Calculated properties

HSE06's form, relaxed predicts that a nitrogen dopant on a selenium site (NSe) in cubic ZnSe has a hybrid-functional donor level depth below the CBM for the relaxed defect of 2.79 eV, a hybrid-functional acceptor charge transition level above the valence band edge at the hybrid-relaxed geometry of 0.19 eV and a min(EC − ET, ET − EV) for the deepest defect level (hybrid, relaxed) of 0.19 eV.
PBEsol bands without spin gives perovskite NaMoO3 (wavelength: 1064) a Drude plasma energy from the band structure of 5.21 eV, a screened plasma frequency from band theory of 2.14 eV, a band-structure ε1 at 1064 nm of -15.6 and an imaginary part of the dielectric function at 1064 nm from the band structure of 2.1.